Simulation summary

HSE06 predicts that C on O's site next to Y on Zr's site in HfZrO4 (Pc) (polar orthorhombic phase, Hf and Zr in alternate (001) planes, charge +2, spin 1/2, on the O site with 2 Hf and 2 Zr at a mean 2.19 Å, about C1 symmetry, nucleus: O with 1 C at 1.39 Å, 2 Zr at 2.19 to 2.36 Å and 1 Hf at 2.27 Å, 1.39 Å from the atom with the most spin) has a ¹⁷O isotropic hyperfine coupling constant of -9.77 MHz, an anisotropic ¹⁷O hyperfine coupling constant b (A∥ = a + 2b) of -13.8 MHz, a ¹⁷O quadrupolar coupling constant C_Q of -6.77 MHz, a η_EFG of 0.35, a spin density integrated over the atom's Voronoi cell of 0.083 electrons and an integrated s spin density inside the atomic PAW sphere of 0.001 electrons.

DD-PBE0 on HSE06 geometries predicts that the Oᵢ–Ti_{Hf} center in m-HfO₂ (charge -1, spin 1/2, about C1 symmetry, nucleus: O with 1 O at 2.03 Å and 3 Hf at 2.08 to 2.22 Å, 2.03 Å from the atom with the most spin) (remark: this charge is never the stable one) has a ¹⁷O isotropic hyperfine coupling constant of -49.6 MHz, an anisotropic ¹⁷O hyperfine coupling constant b (A∥ = a + 2b) of -65.4 MHz, a ¹⁷O quadrupolar coupling constant C_Q of -4.23 MHz and a spin density integrated over the atom's Voronoi cell of 0.387 electrons.

PBEsol on HSE06 geometries gives Au on Sn's site in rutile SnO2 (P42/mnm) (charge -1, spin 1, about D2h symmetry, nucleus: O with 2 Sn at 2.02 Å and 1 Au at 2.16 Å, 2.16 Å from the atom with the most spin, mean of 4 alike) (remark: the ground state is unsure) a ¹⁷O isotropic hyperfine coupling constant of -41.5 MHz, an anisotropic ¹⁷O hyperfine coupling constant b (A∥ = a + 2b) of -12.2 MHz, a ¹⁷O quadrupolar coupling constant C_Q of 7.56 MHz and a spin density integrated over the atom's Voronoi cell of 0.155 electrons.

HSE06 gives Cr_{Si} in orthorhombic Si₂N₂O (Cmc2₁) (charge -2, spin 2, about C1 symmetry, nucleus: O with 1 Si at 1.58 Å and 1 Cr at 1.90 Å, 1.9 Å from the atom with the most spin) a ¹⁷O isotropic hyperfine coupling constant of 1.50 MHz, an anisotropic ¹⁷O hyperfine coupling constant b (A∥ = a + 2b) of 1.42 MHz, a ¹⁷O quadrupolar coupling constant C_Q of -2.50 MHz, a η_EFG of 0.43, a spin density integrated over the atom's Voronoi cell of 0.073 electrons and an integrated s spin density inside the atomic PAW sphere of -0.001 electrons.

HSE06 gives Cr_{Ge} in tetragonal GeO₂ (charge -1, spin 3/2, about D2h symmetry, nucleus: O with 3 Ge at 1.86 to 1.92 Å, 3.46 Å from the atom with the most spin, mean of 4 alike) a ¹⁷O isotropic hyperfine coupling constant of -0.99 MHz, an anisotropic ¹⁷O hyperfine coupling constant b (A∥ = a + 2b) of -0.26 MHz, a ¹⁷O quadrupolar coupling constant C_Q of 7.95 MHz, a η_EFG of 0.02, a spin density integrated over the atom's Voronoi cell of 0.002 electrons and a p contribution to the site's PAW-sphere spin magnetisation of 0.001 electrons.

HSE06 gives Al on La's site next to interstitial O in hexagonal La2O3 (P-3m1) (charge +1, spin 1/2, about C1 symmetry, nucleus: O with 1 O at 1.34 Å and 3 La at 2.57 to 3.18 Å, part of the defect and with the most spin) a ¹⁷O isotropic hyperfine coupling constant of -49.7 MHz, an anisotropic ¹⁷O hyperfine coupling constant b (A∥ = a + 2b) of -99.8 MHz, a ¹⁷O quadrupolar coupling constant C_Q of 16.0 MHz, a η_EFG of 0.75, a spin density integrated over the atom's Voronoi cell of 0.555 electrons and an integrated s spin density inside the atomic PAW sphere of 0.010 electrons.

r2SCAN on HSE06 geometries gives Co_{Ti} in rutile (TiO₂) (charge -1, spin 2, about D2h symmetry, nucleus: O with 3 Ti at 1.94 to 1.99 Å, 4.5 Å from the atom with the most spin, mean of 2 alike) (remark: the ground state is unsure; in a test radical the isotropic part was over 25% off the all-electron value) a ¹⁷O isotropic hyperfine coupling constant of -0.53 MHz and an anisotropic ¹⁷O hyperfine coupling constant b (A∥ = a + 2b) of -0.25 MHz.

r2SCAN on HSE06 geometries gives Cd_{Si} in low quartz (SiO₂) (charge +1, spin 3/2, about C1 symmetry, nucleus: O with 1 Si at 1.59 Å and 1 Cd at 2.02 Å, 2.58 Å from the atom with the most spin) (remark: a lower, rearranged state exists; in a test radical the isotropic part was over 25% off the all-electron value) a ¹⁷O isotropic hyperfine coupling constant of -17.3 MHz and an anisotropic ¹⁷O hyperfine coupling constant b (A∥ = a + 2b) of -5.18 MHz.

PBEsol on HSE06 geometries gives the Ge_{Zr}–Ge_{Zr} center in monoclinic ZrO₂ (P2₁/c) (charge -1, spin 1/2, about C1 symmetry, nucleus: O with 3 Zr at 2.13 to 2.24 Å and 1 Ge at 2.41 Å, 2.41 Å from the atom with the most spin) (remark: this charge is never the stable one) a ¹⁷O isotropic hyperfine coupling constant of -39.7 MHz, an anisotropic ¹⁷O hyperfine coupling constant b (A∥ = a + 2b) of -11.4 MHz, a ¹⁷O quadrupolar coupling constant C_Q of -0.98 MHz and a spin density integrated over the atom's Voronoi cell of 0.086 electrons.

HSE06 predicts that Ga on Al's site next to a vacancy of Al in alpha-Al2O3 (R-3c) (charge -1, spin 1, about C1 symmetry, nucleus: O with 4 Al at 1.86 to 2.01 Å, 2.5 Å from the atom with the most spin) has a ¹⁷O isotropic hyperfine coupling constant of -8.05 MHz, an anisotropic ¹⁷O hyperfine coupling constant b (A∥ = a + 2b) of -8.89 MHz, a spin density integrated over the atom's Voronoi cell of 0.100 electrons, an integrated s spin density inside the atomic PAW sphere of 0.003 electrons and a p contribution to the site's PAW-sphere spin magnetisation of 0.090 electrons.

HSE06 gives W on Ga's site in β-Ga2O3 (C2/m) (charge 0, spin 3/2, on the Ga site with 6 O at a mean 2.00 Å, about Cs symmetry, nucleus: O with 2 Ga at 1.82 Å and 1 W at 2.07 Å, 2.07 Å from the atom with the most spin) a ¹⁷O isotropic hyperfine coupling constant of 1.49 MHz, an anisotropic ¹⁷O hyperfine coupling constant b (A∥ = a + 2b) of -1.86 MHz, a ¹⁷O quadrupolar coupling constant C_Q of 6.17 MHz, a η_EFG of 0.27, a spin density integrated over the atom's Voronoi cell of 0.112 electrons and an integrated s spin density inside the atomic PAW sphere of -0.001 electrons.

HSE06 gives the N_{O}–Ca_{Y} center in cubic Y₂O₃ (charge +1, spin 1/2, on the Y site with 6 O at a mean 2.28 Å, about C1 symmetry, nucleus: O with 4 Y at 2.27 to 2.33 Å, 2.89 Å from the atom with the most spin) a ¹⁷O isotropic hyperfine coupling constant of -4.27 MHz, an anisotropic ¹⁷O hyperfine coupling constant b (A∥ = a + 2b) of -3.26 MHz, a ¹⁷O quadrupolar coupling constant C_Q of -0.92 MHz, a η_EFG of 0.54, a spin density integrated over the atom's Voronoi cell of 0.018 electrons and an integrated s spin density inside the atomic PAW sphere of 0.001 electrons.